According to GGA-PBEsol, Al4In4S7I (space group P1, triclinic) (closely spaced dopants) has a shortest distance between the two I atoms of 3.614 Å.